Calculated properties

| Crystal | Symmetry | Method | Result |
|---|---|---|---|
| MnNaGe₂Cl₈ | No. 2 | r²SCAN+U+rVV10 | Mn–Cl nearest-neighbor distance 2.29 angstrom; Ge–Cl nearest-neighbor distance 2.30 angstrom; Na–Cl nearest-neighbor distance 2.73 angstrom |
| Zn₃La₃Ca | No. 65 | r2SCAN | shortest Zn–Zn bond length 2.76 angstrom; La–Zn nearest-neighbor distance 3.03 angstrom; Ca–Zn nearest-neighbor distance 3.22 angstrom |
| CuSrO₂I | No. 63 | r2SCAN | Cu–O nearest-neighbor distance 1.83 angstrom; Sr–O nearest-neighbor distance 2.58 angstrom; Sr–I nearest-neighbor distance 3.36 angstrom |
| ZrTiPt | Amm2 | r2SCAN | shortest Ti–Ti bond length 2.56 angstrom; Ti–Pt nearest-neighbor distance 2.60 angstrom; Zr–Pt nearest-neighbor distance 2.93 angstrom |